Simulation summary

| Crystal | System | Functional | Remark | Fermi-level-independent charge state in the band gap of amorphous InGaZnO₄ [e] |
|---|---|---|---|---|
| near-interfacial V_O defect with one F atom added, a-SiO₂ on a-InGaZnO₄ | 6.3 Å deep in a-InGaZnO₄, measured from interface 2 | HISS | one site in one model; shallow levels aren't counted | 1 |
| an O vacancy with added H near the interface of amorphous Al2O3 on amorphous InGaZnO4 | 0.4 Å into the amorphous Al2O3 from interface 2 | DFT-r2SCAN | one site in one model; shallow levels aren't counted; the passivant doesn't stay bonded at the defect; includes a wider rearrangement of the stack | 3 |